## otherwise H-covered Si(001)-2×1, with its top layer of Ge, band of the symmetric B-H stretch of BH2 bonded to two Ge (one mode per cell) at the reacting site after the step B2H6(g) → BH3* + BH3(g) (at the two atoms of one dimer (bare Ge and bare Ge)), 2.4 nm² cell
GGA-PBEsol results
remark: not checked against measurements; the product may have lower forms; rough, from few k-points
integrated IR absorption intensity per cell, summed over both in-plane polarisations: 0.7 km/mol

## solid Al(C7H9O2)3 (C7H9O2 has SMILES CC(=O)C1=C([O-])CCC1), crystalline molecular solid, P21/c symmetry, primitive-cell Z = 4
rev-vdW-DF2 results
remark: this method missed its lab check on differences between like compounds; this functional's sublimation energies depend on the pseudopotentials
static-lattice sublimation energy: 188.7 kJ/mol
sublimation enthalpy at 298 K from the static energy with a −2RT correction: 183.7 kJ/mol
crystal dissociation energy into unrelaxed monomers: 195.3 kJ/mol
molecular relaxation energy (gas-phase minimum minus isolated molecule at its crystal geometry): -6.6 kJ/mol

## zircon (ZrSiO₄), substitutional gadolinium on the silicon site (GdSi)
DD-RSH-CAM results
shortest Gd–O bond length, q = 0: 2.06 Å
off-center displacement of Gd (charge state 0): 0.56 Å
shortest Gd–O bond length, q = -1: 2.03 Å
off-center displacement of Gd (charge state -1): 0.04 Å

## second intermediate in the aqueous cleavage of the Si-Ge bond of Si(GeH3)(OH)2-GeH3 (a cluster model of SiGe) by water (helped by NH3), 3 further explicit waters, etchant at 1 mol/L, associative path; at this point: with the bond broken and a new group on the center
B3LYP-D4/C-PCM results
Si–Ge(leaving group) distance: 4.233 Å